Simulation summary

crystal & case & functional & substitution energy [eV] \\
\hline
MAX-phase InNZr$_2$ & $\mathrm{Mo_{Zr}}$ defect, 1-in-16 replacement & MACE-MPA-0 (machine-learned potential) & 1.88 \\
delta3-MoN & $\mathrm{Nb_{Mo}}$ defect (site 1 of 2), 1-in-16 replacement & PET-OMat-S (machine-learned potential) & -0.91 \\